When the gas-phase reaction Ga(OEt)3 → Ga(OH)(OEt)2 + C2H4 is calculated with transition-state theory on PBE0-D3(BJ) (remark: not checked against measurements), the log10 of the high-pressure-limit rate constant in s⁻¹ at 200 °C is -14.0, the log10 of the high-pressure-limit rate constant in s⁻¹ at 300 °C is -9.0 and the log10 of the high-pressure-limit rate constant in s⁻¹ at 400 °C is -5.5.
We ran HSE on a Zr-site vacancy (V_Zr) in HZO (HfZrO₄) (space group Pc, no. 7) (polar orthorhombic phase, Hf and Zr in alternate (001) planes, charge -3, spin 1/2, about C1 symmetry, nucleus: Hf with 7 O at 2.01 to 2.31 Å, 4.17 Å from the atom with the most spin) (remark: this charge is never the stable one; the isotropic part lacks core polarization) and found that its ¹⁷⁷Hf Fermi contact hyperfine interaction is 17.7 MHz and its ¹⁷⁷Hf dipolar HFC A_dip (A∥ = A_iso + 2A_dip) is 3.05 MHz.
We ran PBEsol at r2SCAN's lattice on Ga on In's site next to interstitial H in bixbyite In2O3 (space group Ia-3) (charge +1, C1 symmetry) and found that its d(H–O) at the defect is 1.005 Å and its H...O separation between the hydrogen of the defect and the closest acceptor it points towards is 1.715 Å.
When an O atom (bonded to 4 Zn at 1.90 to 2.05 Å) in amorphous In-Ga-Zn oxide (In:Ga:Zn = 1:1:4) (defect-free, quenched sample 3) is calculated with r²SCAN (remark: such values missed their lab check; a learned potential made the glass), the oxygen-17 quadrupolar coupling C_Q is 2.68 MHz and the asymmetry parameter of the nuclear quadrupole interaction is 0.88.
We ran r2SCAN on r2SCAN+rVV10 geometries on a Co atom (bonded to 3 C and N, and to Al of the surface) of intact adsorbed Co(CO)3(NO) on bare NiAl(110) surface (adsorbed at an areal density of 1.08/nm²) and found that its Bader charge on Co in the ground state is 0.41 e, its net Bader charge of the core-ionized cobalt atom, core-hole charge included is 0.32 e and its ΔN_Bader of the adsorbate (core-hole state minus ground state, overestimates charge transfer) is 0.89.
We ran r2SCAN on r2SCAN+rVV10 geometries on a Cl atom (bonded to Si; accepting an H bond from O) of intact adsorbed SiH2Cl2 on a-Al₂O₃ functionalized with OH at 7.2 groups/nm² (adsorbed at an areal density of 0.90/nm²) (remark: one small patch, and a learned potential made the glass; the surface is metastable, as it has a lower form; a bond of the surface opens) and found that its Bader charge on Cl in the ground state is -0.76 e, its net Bader charge of the core-ionized chlorine atom, core-hole charge included is 0.02 e and its ΔN_Bader of the adsorbate (core-hole state minus ground state, overestimates charge transfer) is 0.11.
When surface-bound BN on silicon-terminated C54-TiSi₂(111) is calculated with RPBE//rev-vdW-DF2 (remark: the same calculation in rev-vdW-DF2 missed its lab check; the surface itself rearranges), the ΔE_f (vs. BH₃(g), NH₃(g), H₂(g)) is -0.28 eV.
We ran GGA-PBEsol on the Σ3 (11-1)/(-1-15)[1-10] asymmetric tilt grain boundary in fcc Ir (remark: not checked against measurements) and found that its ideal work of separation is 4.41 J/m2.
When the aqueous conversion of [NbO(O2)2(H2O)2]⁻ (roughly pentagonal bipyramidal, singlet, ligand bound by 4 O) to [Nb(O2)2(OH)2(H2O)]⁻ (pentagonal bipyramidal, singlet, ligand bound by 4 O) (balanced by liquid water; ligand, in any protonation state: peroxide) is calculated with ωB97M-V/SMD//B3LYP-D4 with no outer waters (remark: not checked against measurements), the standard ΔG at 25 °C is -7.8 kJ/mol.
We ran r2SCAN+rVV10 on substitutional defect Cl_Se in an unsupported InSe sheet one monolayer thick (remark: a shallow level, mostly set by the cell's size; depends on the cell's size; such values missed their lab check) and found that its transition level ε(0/1+) measured from the VBM is 1.67 eV, its transition level ε(0/1+) measured down from the CBM is 0.40 eV and its vacuum-referenced (+1/0) charge transition level is -4.60 eV.
When a dangling bond on an N atom bonded to two Si atoms close to the interface of nitrided SiO₂ with Si(001) (1.9 Å into the amorphous SiO2 from interface 2, total charge -1, reaction: N-H → bare N + H in a nearby bond) is calculated with r²SCAN (remark: one path at one site in one model; the products have a lower arrangement; not checked against measurements), the energy of the final state relative to the neutral passivated site alone and an electron at the conduction edge of Si is 3.26 eV.
We ran ωB97M-V//ωB97X-D3(BJ) on the gas-phase dissociation MoO2F⁺ → MoO2 + F⁺ (remark: not checked against measurements) and found that its reaction energy for dissociation at 0 K is 13.65 eV.
When ClF₃ on the fluorinated rutile TiO₂(110) surface carrying 5.2 terminal and 5.2 bridging F atoms per nm² (molecularly adsorbed at 0.87 per nm²) is calculated with r2SCAN+rVV10 (remark: the surface is metastable, as it has a lower form), the adsorption-induced deformation energy of the surface is 0.02 eV, the E_def(adsorbate) is 0.01 eV, the interaction term of the adsorption energy, with adsorbate and surface in their deformed geometries is -0.35 eV, the nonlocal correlation contribution to the adsorption energy (dispersion) is -0.15 eV, the ΔZPVE upon adsorption is 0.02 eV and the harmonic wavenumber of the highest-frequency adsorbate mode is 745 cm^-1.
When Cu_3 on Ge(100)-(2×1) fully terminated by H at one H per dimer atom (prior to any reaction with the substrate) is calculated with GGA-PBEsol (remark: the same calculation in r2SCAN+rVV10 missed its lab check; rests on an intact structure that is metastable against reacting with the surface; the flat form isn't level), the energy of the heaped or upright form less the flat-lying form is 0.01 eV.
When the reaction O-H* + O-AlCl2* → (O)2AlCl* + HCl (later ligand exchange; following O-H* + AlCl3 → O-AlCl2* + HCl; the grafted Al is bonded to one O and one OH of the surface) on low-cristobalite SiO₂(101) with 4.9 single silanol groups per square nanometre (periodic surface cell, 1.63 nm²) is calculated with HSE06-D3(BJ)//r2SCAN+rVV10 (remark: not checked against measurements), the ΔE_rxn (separated products) is 1.50 eV, the ΔE_r at the best site identified, products at infinite separation is 1.41 eV, the reaction energy, final state = products on the surface before desorption is 1.26 eV and the desorption energy of the gaseous product is 0.24 eV.
When the gas-phase dissociation InH2Et⁻ → InHEt⁻ + H is calculated with ωB97M-V//ωB97X-D3(BJ) (remark: not checked against measurements), the reaction energy for dissociation at 0 K is 2.17 eV.
We ran rev-vdW-DF2//r2SCAN+rVV10 on the reaction Mo(cht)(CO)3 → Mo(cht)(CO)2* + CO (Mo(cht)(CO)3 = tricarbonyl(cycloheptatriene)molybdenum) on TiN(111) with θ(O) = 1 at the next N sites and θ(H) = 1/3 on top of the O (simulation cell cross-section 0.93 nm²) (remark: not checked against measurements) and found that its ΔE_rxn (separated reactants → adsorbed products) is 0.52 eV, its overall reaction energy, separated reactants to separated products is 0.81 eV and its desorption energy of the gaseous by-product is 0.29 eV.
We ran LAK on r2SCAN geometries on an O atom (bonded to 3 In and 1 Ga; 3.92 Å from the defect) at an O vacancy (charge 0; the missing O was bonded to 1 In and 3 Ga; nearest metals Ga at 1.4 Å, Ga at 1.5 Å, Ga at 2.4 Å, In at 2.4 Å and Ga at 3.2 Å) in non-crystalline In–Ga–Zn oxide with [In]:[Ga]:[Zn] = 1:3:2 (remark: such values missed their lab check; a learned potential made the glass) and found that its oxygen-17 quadrupolar coupling C_Q is 2.64 MHz.
When a Zn atom (bonded to 4 O; to 5 O without the defect; 3.54 Å from the defect) at an O vacancy (charge 0; the missing O was bonded to 2 In and 1 Ga; nearest metals In at 1.5 Å, In at 1.6 Å, Ga at 2.9 Å, Ga at 3.1 Å and In at 3.4 Å) in non-crystalline In–Ga–Zn oxide with [In]:[Ga]:[Zn] = 3:1:2 is calculated with r²SCAN (remark: such values missed their lab check; a learned potential made the glass; it may ionize in a larger cell; includes a lasting rearrangement of the glass), the C_Q (e²qQ/h) of ⁶⁷Zn is -23.0 MHz and the asymmetry parameter of the nuclear quadrupole interaction is 0.67.
We ran RPBE on r2SCAN geometries on one impact of a neutral 15 eV He atom on bare W(100) (incident along the normal, on a line that passes 0.53 Å from W at the top and 1.73 Å from W 1.5 Å below the top, slab at 0 K, at the moment of the greatest force on the projectile) (remark: not checked against measurements; one trajectory, not a mean) and found that its E_pot relative to the resting slab plus the isolated projectile is 12.46 eV.
We ran PBEsol ΔSCF on r2SCAN+rVV10 geometries on a surface Al atom (bonded to 9 Al, and to Cl of the adsorbate; 0.2 Å above the adsorbate-free surface's top heavy atom; one of 2 alike) beside intact adsorbed SiH2Cl2 on bare Al(111) (coverage 0.91 per nm²) (remark: its lab check passed, but had no case like this; partly dissociated, with a bond stretched by over 18%; at best metastable, as a reacted form is lower) and found that its Fermi-referenced Al 2p3/2 XPS binding energy calibrated to a single measured peak is 73.06 eV and its Al 2p3/2 chemical shift referenced to the substrate's own Al 2p3/2 line is 0.42 eV.
We ran r2SCAN-D4//ωB97X-D3(BJ) on the gas-phase dissociative ionization e⁻ + ZnCl2(OMe2) → ZnCl(OMe2)⁺ + Cl + 2 e⁻ (remark: not checked against measurements) and found that its reaction threshold energy from thermochemistry at 0 K is 11.00 eV.
When the decomposition of adsorbed Ta(HN(CH₃)₂)(NH) to adsorbed Ta(NH) and HN(CH₃)₂ on the nitrogen-terminated (101̄1) surface of ε-TaN is calculated with r2SCAN+rVV10//rev-vdW-DF2 (remark: the same calculation in rev-vdW-DF2 missed its lab check; the barrier may be too low, as DFT didn't follow the whole path; the barrier may be far too high, as the path may not begin at the reactant's lowest pose), the activation barrier relative to the adsorbed reactant is 1.15 eV.
We ran RPBE//rev-vdW-DF2 on the reaction C2H5* → CH3CH* + H* on Al-terminated RuAl(100) and found that its activation barrier relative to the adsorbed reactant is 2.00 eV.
When the aq. reaction producing HCl + Si(OH)(SiH₃)₃ from HOCl + SiH(SiH₃)₃ (non-ionized species at 1 mol·L⁻¹ in pure water, solvent not modeled explicitly) is calculated with DLPNO-CCSD(T)/CBS//B3LYP-D4 plus ωB97M-V/SMD solvation (remark: checked against only a few measurements), the reaction free energy at 25 °C is -311.2 kJ/mol.
We ran r²SCAN on a Zn atom (bonded to 4 O; to 3 O without the defect; 2.39 Å from the defect) at interstitial H (charge +1; as a hydroxyl; nearest metals Zn at 2.4 Å, In at 2.4 Å, Zn at 2.6 Å, Ga at 2.7 Å and Zn at 2.9 Å) in non-crystalline In–Ga–Zn oxide with [In]:[Ga]:[Zn] = 2:2:1 (remark: not checked against measurements; a learned potential made the glass; without the cell's charged background, about 0.2 eV higher per unit of positive charge; with the core hole its sign may differ) and found that its Zn 1s XPS binding energy shift (initial-state approximation) referenced to the mean of all Zn sites in the defect-free film is 0.38 eV and its initial-state contribution to the Zn 1s binding energy shift, referenced to the same atom with no defect present is -0.09 eV.
We ran optB88-vdW//rev-vdW-DF2 on the reaction CoCp(CO)2(g) + 4 SiH2I2(g) → CoSi2(s) + CpH(g) + 2 SiI4(g) + 2 CO(g) + 7/2 H2(g) (remark: this method missed its lab check, putting depositions too far uphill) and found that its ΔE_rxn (electronic) is 0.19 eV, its Gibbs free energy change at 200 °C for gaseous reactants and products each at 1 bar is -1.65 eV, its Gibbs free energy change at 300 °C for gaseous reactants and products each at 1 bar is -2.00 eV and its Gibbs free energy change at 400 °C for gaseous reactants and products each at 1 bar is -2.35 eV.
When interstitial Si in LuSi (space group Cmcm) is calculated with r²SCAN (remark: this method missed its lab check on diffusion in compounds), the E_m (∥ a) is 1.37 eV, the Q_a (E_f + E_m), stoichiometric crystal at 300 °C is 4.88 eV, the migration energy along the b axis is 1.40 eV, the activation energy Q for diffusion ∥ b, defect formation energy plus migration barrier, stoichiometric compound at 300 °C is 4.91 eV, the activation energy for migration along [001] is 0.98 eV and the c-axis diffusion activation energy Q, E_f + E_m, stoichiometric composition at 300 °C is 4.48 eV.
When CHCCCH* → CHCCC* + H* on Ru(101̄5) is calculated with optB88-vdW//rev-vdW-DF2 (remark: the same calculation in rev-vdW-DF2 missed its lab check), the activation barrier relative to the adsorbed reactant is 0.86 eV and the transition-state energy relative to the gas-phase reactant is -3.78 eV.
We ran rev-vdW-DF2 on the reaction MoO2Cl2* + SiCl3* → MoO2Cl* + SiCl4* on Si-terminated hexagonal MoSi2(10-11) (remark: this method missed its lab check; the surface itself rearranges; close to its periodic image, so may depend on the cell's size; only an estimate, as no saddle converged; further bonds break past the saddle) and found that its activation energy E_a (reference: reactants adsorbed separately) is 0.83 eV.
We ran one-shot HSE06 on r2SCAN+rVV10 orbitals and geometries on a free-standing (001) film of 6 cation layers cut from polar orthorhombic (Pca21) HfO2 (polar axis c, 1×2 cell, with 2 × (OH⁻ added on the positive face and H⁺ added on the negative face), doped with 1 Ba for Hf and 1 O vacancy per 52 Å² cell, dopants in the outermost cation layer at the polarization's positive face) (remark: not checked against measurements; sensitive to the arrangement of H; the k-mesh can miss a band edge) and found that its ionization potential (IP) on the positive-polarization side is 7.47 eV, its ionization potential (IP) of the negative polar face is 6.17 eV, its χ (P⁺ surface) is 2.63 eV, its electron affinity χ of the negatively poled surface is 1.32 eV and its calculated energy band gap (counting any surface states) is 4.84 eV.
When gaseous HfCl(OH)2⁻ (singlet, anion of: chlorodihydroxohafnium) is calculated with ωB97X-D3(BJ), the zero-point energy E_ZP is 0.656 eV, the harmonic frequency of the softest vibrational mode is 79 cm^-1 and the highest harmonic vibrational frequency is 3760 cm^-1.